Relaxed structures from a DFT study of Ti(NMe2)4 adsorbed on fluorinated anatase TiO2(101), with 5.2 terminal F and 5.2 bridging F per nm²

They can include metastable forms and reference structures, such as a clean host or a free molecule. Learned potentials proposed many of the starting structures, and made any amorphous part.

A slab (C8F24H24N4O84Ti49), relaxed in r2SCAN+rVV10 with the first 42 atoms held:
193
Lattice="11.3252 0 0 0 10.2475 0 0 0 39" pbc="T T F"
F 3.767 3.546 5.002
F 7.538 3.544 5.002
F 11.314 3.545 5
F 1.879 8.669 5.002
F 5.65 8.667 5.001
F 9.429 8.669 5.001
F 3.764 1.224 6.089
F 7.542 1.224 6.09
F 11.317 1.224 6.089
F 1.877 6.347 6.089
F 5.652 6.347 6.089
F 9.429 6.348 6.089
Ti 3.766 3.128 6.697
Ti 7.542 3.128 6.697
Ti 11.317 3.127 6.695
Ti 1.878 8.25 6.697
Ti 5.652 8.25 6.696
Ti 9.428 8.251 6.696
O 1.878 3.411 6.979
O 5.653 3.412 6.982
O 9.428 3.411 6.98
O 3.765 8.535 6.982
O 7.541 8.535 6.98
O 11.316 8.536 6.98
O 3.765 4.921 7.495
O 7.541 4.921 7.494
O 11.316 4.92 7.494
O 1.878 10.044 7.495
O 5.653 10.044 7.493
O 9.428 10.045 7.494
Ti 3.766 0.142 7.724
Ti 7.541 0.141 7.724
Ti 11.317 0.142 7.724
Ti 1.879 5.265 7.725
Ti 5.654 5.265 7.725
Ti 9.43 5.266 7.725
O 3.767 1.957 8.402
O 7.542 1.957 8.403
O 11.316 1.958 8.403
O 1.879 7.081 8.402
O 5.655 7.081 8.403
O 9.43 7.081 8.403
O 1.879 4.924 9.572
O 5.654 4.923 9.572
O 9.429 4.924 9.572
O 3.766 10.048 9.574
O 7.541 10.047 9.572
O 11.317 10.047 9.572
Ti 3.767 1.679 10.267
Ti 7.543 1.677 10.265
Ti 11.316 1.678 10.266
Ti 1.878 6.803 10.266
Ti 5.655 6.803 10.266
Ti 9.429 6.802 10.266
O 1.88 2.024 10.463
O 5.654 2.024 10.463
O 9.429 2.024 10.464
O 7.542 7.149 10.462
O 11.317 7.15 10.462
O 3.767 7.15 10.462
O 3.767 3.506 11.041
O 7.542 3.506 11.043
O 11.317 3.506 11.041
O 1.88 8.629 11.046
O 5.654 8.629 11.046
O 9.429 8.63 11.045
Ti 1.879 3.858 11.209
Ti 5.656 3.858 11.21
Ti 9.43 3.859 11.213
Ti 3.767 8.984 11.206
Ti 7.542 8.982 11.213
Ti 11.316 8.984 11.211
O 3.769 0.59 11.916
O 7.541 0.59 11.913
O 11.319 0.591 11.912
O 1.878 5.714 11.91
O 5.655 5.714 11.91
O 9.429 5.715 11.911
O 1.881 3.553 13.106
O 5.654 3.555 13.108
O 9.432 3.556 13.108
O 3.767 8.676 13.112
O 7.542 8.677 13.11
O 11.316 8.679 13.111
Ti 3.768 0.291 13.777
Ti 7.545 0.287 13.775
Ti 11.317 0.29 13.775
Ti 1.876 5.415 13.771
Ti 5.658 5.415 13.771
Ti 9.429 5.413 13.773
O 1.882 0.645 13.974
O 5.655 0.642 13.98
O 9.431 0.643 13.974
O 3.767 5.769 13.969
O 7.543 5.773 13.968
O 11.316 5.772 13.97
O 3.769 2.118 14.57
O 7.543 2.12 14.562
O 11.319 2.12 14.567
O 1.881 7.241 14.571
O 5.654 7.242 14.57
O 9.429 7.243 14.577
Ti 1.88 2.47 14.725
Ti 5.659 2.468 14.727
Ti 9.431 2.468 14.734
Ti 3.767 7.591 14.709
Ti 7.543 7.594 14.733
Ti 11.316 7.595 14.728
O 1.874 4.353 15.434
O 5.665 4.357 15.439
O 9.422 4.351 15.438
O 0.002 9.48 15.445
O 7.546 9.477 15.443
O 3.762 9.464 15.451
O 1.881 2.2 16.634
O 5.664 2.201 16.632
O 9.428 2.196 16.633
O 3.772 7.297 16.642
O 7.53 7.322 16.64
O 11.323 7.325 16.633
Ti 1.871 4.042 17.253
Ti 5.665 4.035 17.253
Ti 9.424 4.031 17.256
Ti 3.773 9.165 17.269
Ti 7.549 9.161 17.263
Ti 11.317 9.161 17.262
O 3.769 4.4 17.48
O 7.539 4.383 17.523
O 11.315 4.378 17.503
O 1.885 9.49 17.546
O 5.658 9.501 17.52
O 9.434 9.506 17.518
O 3.77 0.753 18.035
O 9.429 5.888 18.023
O -0.001 0.765 18.051
O 7.545 0.763 18.06
O 1.877 5.886 18.053
O 5.653 5.872 18.111
Ti 3.767 6.186 18.227
Ti 1.88 1.06 18.284
Ti 5.664 1.051 18.295
Ti 9.434 1.054 18.314
Ti 7.548 6.191 18.305
Ti 11.304 6.179 18.277
F 1.9 2.974 18.925
F 5.622 2.957 18.92
F 9.434 2.958 18.934
F 3.801 8.048 18.942
F 7.541 8.091 18.932
F 11.305 8.075 18.932
F 1.906 0.699 20.029
F 5.635 0.681 20.03
F 9.447 0.65 20.033
F 3.678 5.669 20.046
F 7.63 5.818 20.036
F 11.3 5.766 20.009
H 2.037 8.643 20.544
H 5.175 3.663 21.06
H 1.52 7.076 21.149
H 6.833 4.161 21.335
C 1.991 8.022 21.442
H 4.117 9.65 21.427
H 1.572 2.737 21.451
H 3.312 3.012 21.585
C 5.854 4.06 21.812
H 0.024 4.437 22.032
N 3.315 7.798 21.989
C 2.352 3.204 22.061
Ti 3.62 5.962 22.146
N 2.101 4.616 22.208
H 1.324 8.522 22.161
N 5.389 5.336 22.312
C 4.03 9.006 22.309
H 5.948 3.32 22.623
H 7.261 6.247 22.584
C 0.773 4.875 22.7
H 5.039 8.778 22.656
H 0.577 5.943 22.78
H 2.342 2.702 23.042
H 3.511 9.581 23.092
C 6.358 6 23.153
H 5.946 6.925 23.564
H 0.642 4.419 23.694
H 6.651 5.361 24
N 3.306 5.882 24.148
H 2.146 7.614 24.286
H 4.38 4.102 24.367
C 3.687 4.731 24.925
C 2.42 6.745 24.882
H 2.809 4.124 25.2
H 1.501 6.22 25.188
H 2.903 7.091 25.808
H 4.165 5.036 25.867

A slab (C8F24H24N4O84Ti49), relaxed in r2SCAN+rVV10 with the first 42 atoms held:
193
Lattice="11.3252 0 0 0 10.2475 0 0 0 39" pbc="T T F"
F 3.767 3.546 5.002
F 7.538 3.544 5.002
F 11.314 3.545 5
F 1.879 8.669 5.002
F 5.65 8.667 5.001
F 9.429 8.669 5.001
F 3.764 1.224 6.089
F 7.542 1.224 6.09
F 11.317 1.224 6.089
F 1.877 6.347 6.089
F 5.652 6.347 6.089
F 9.429 6.348 6.089
Ti 3.766 3.128 6.697
Ti 7.542 3.128 6.697
Ti 11.317 3.127 6.695
Ti 1.878 8.25 6.697
Ti 5.652 8.25 6.696
Ti 9.428 8.251 6.696
O 1.878 3.411 6.979
O 5.653 3.412 6.982
O 9.428 3.411 6.98
O 3.765 8.535 6.982
O 7.541 8.535 6.98
O 11.316 8.536 6.98
O 3.765 4.921 7.495
O 7.541 4.921 7.494
O 11.316 4.92 7.494
O 1.878 10.044 7.495
O 5.653 10.044 7.493
O 9.428 10.045 7.494
Ti 3.766 0.142 7.724
Ti 7.541 0.141 7.724
Ti 11.317 0.142 7.724
Ti 1.879 5.265 7.725
Ti 5.654 5.265 7.725
Ti 9.43 5.266 7.725
O 3.767 1.957 8.402
O 7.542 1.957 8.403
O 11.316 1.958 8.403
O 1.879 7.081 8.402
O 5.655 7.081 8.403
O 9.43 7.081 8.403
O 1.878 4.923 9.573
O 5.654 4.924 9.572
O 9.43 4.923 9.572
O 3.766 10.047 9.572
O 7.54 10.047 9.572
O 11.316 10.048 9.573
Ti 3.767 1.678 10.266
Ti 7.542 1.678 10.266
Ti 11.317 1.68 10.266
Ti 1.88 6.802 10.266
Ti 5.654 6.801 10.266
Ti 9.428 6.801 10.267
O 1.879 2.025 10.462
O 5.654 2.023 10.463
O 9.43 2.024 10.464
O 3.766 7.149 10.463
O 7.542 7.148 10.463
O 11.317 7.148 10.463
O 3.766 3.506 11.042
O 7.542 3.506 11.041
O 11.317 3.505 11.045
O 1.879 8.628 11.044
O 5.654 8.629 11.045
O 9.43 8.629 11.043
Ti 1.88 3.858 11.211
Ti 5.654 3.857 11.213
Ti 9.429 3.858 11.213
Ti 3.767 8.983 11.21
Ti 7.541 8.983 11.209
Ti 11.316 8.983 11.204
O 3.764 0.591 11.912
O 7.545 0.591 11.911
O 11.32 0.59 11.914
O 1.88 5.712 11.912
O 5.654 5.713 11.912
O 9.427 5.713 11.912
O 1.881 3.552 13.112
O 5.655 3.551 13.104
O 9.43 3.552 13.11
O 3.765 8.679 13.109
O 7.543 8.679 13.108
O 11.316 8.676 13.108
Ti 3.768 0.288 13.774
Ti 7.544 0.29 13.774
Ti 11.319 0.293 13.775
Ti 1.88 5.412 13.774
Ti 5.654 5.409 13.773
Ti 9.427 5.41 13.774
O 1.88 0.645 13.979
O 5.655 0.643 13.967
O 9.433 0.643 13.975
O 3.766 5.766 13.973
O 7.542 5.768 13.973
O 11.316 5.769 13.967
O 3.766 2.118 14.571
O 7.545 2.118 14.566
O 11.319 2.116 14.574
O 1.877 7.242 14.562
O 5.653 7.24 14.571
O 9.431 7.241 14.57
Ti 1.883 2.47 14.731
Ti 5.656 2.462 14.732
Ti 9.43 2.466 14.734
Ti 3.766 7.59 14.726
Ti 7.54 7.595 14.723
Ti 11.316 7.594 14.705
O 5.654 4.341 15.432
O 9.436 4.348 15.441
O 1.871 4.356 15.447
O 3.772 9.475 15.445
O 7.542 9.482 15.442
O 11.322 9.466 15.443
O 1.883 2.201 16.644
O 5.661 2.185 16.631
O 9.428 2.193 16.641
O 0.002 7.304 16.639
O 3.746 7.317 16.63
O 7.547 7.328 16.625
Ti 5.657 4.02 17.25
Ti 1.879 4.034 17.264
Ti 9.423 4.025 17.259
Ti 3.777 9.151 17.26
Ti 7.543 9.157 17.259
Ti 11.318 9.182 17.265
O 3.762 4.374 17.497
O 7.544 4.362 17.5
O 11.316 4.395 17.513
O 1.886 9.492 17.536
O 5.66 9.502 17.521
O 9.43 9.507 17.517
O 11.324 0.757 18.034
O 5.658 5.884 17.982
O 9.422 5.881 18.042
O 3.769 0.757 18.056
O 7.548 0.759 18.08
O 1.875 5.875 18.117
Ti 11.309 6.206 18.22
Ti 1.895 1.049 18.291
Ti 5.659 1.049 18.32
Ti 9.427 1.05 18.312
Ti 3.787 6.165 18.278
Ti 7.537 6.173 18.268
F 1.873 2.959 18.943
F 5.643 2.953 18.93
F 9.448 2.957 18.944
F 3.804 8.058 18.93
F 7.555 8.063 18.929
F 11.292 8.088 18.925
F 5.641 0.643 20.039
F 1.862 0.669 20.033
F 9.49 0.651 20.042
F 3.883 5.717 20
F 7.471 5.729 19.983
F 11.21 5.823 20.054
H 1.869 8.492 20.516
H 2.163 6.791 20.888
H 0.648 2.405 21.107
H 2.746 3.517 21.316
C 1.931 7.762 21.329
H 10.48 3.282 21.459
H 7.766 7.203 21.743
C 0.16 3.07 21.828
H 9.295 8.05 21.901
H 0.069 9.709 21.922
N 0.924 4.283 21.99
H 2.782 8.047 21.966
H 7.631 4.849 22.059
N 0.694 7.705 22.074
C 2.33 4.06 22.174
Ti 11.227 6.008 22.188
H 2.87 5 22.275
N 9.353 5.997 22.402
C 8.668 7.281 22.356
C 0.33 8.961 22.684
H 0.084 2.515 22.777
H 8.973 3.96 22.781
C 8.459 4.922 22.77
H 2.514 3.445 23.07
H 1.17 9.363 23.269
H 8.374 7.616 23.362
H 10.804 8.837 23.356
H 8.034 5.091 23.771
H 2.134 6.902 24.039
N 0.435 5.682 24.118
H 10.213 4.332 24.539
C 1.686 6.136 24.67
H 2.402 5.309 24.786
C 11.162 4.67 24.949
H 0.5 3.797 25.058
H 1.527 6.556 25.674
H 10.981 5.058 25.961
